* Na2(HF2)F2 [P2/m]: HSE06 hybrid DFT computed minimum direct band gap 4.20 eV
* Mg2PdIn2 [I4/mmm]: r2SCAN meta-GGA volume 20.6 Å³/atom
* KGaSb4 [Pnma]: r2SCAN+rVV10 electron effective mass along [010] 0.085 m_0, electron effective mass along the a axis 0.11 m_0, electron effective mass along the c axis 3.2 m_0
* TiTaMnRu [F-43m]: r2SCAN meta-GGA unscreened plasma energy of the conduction electrons 3.79 eV, first (lowest) plasmon energy 10.68 eV, percentage of solar radiation absorbed by an opaque slab 43 %, VLT (10 nm film) 9 %, average interband ε₂ between 800 and 2500 nm 16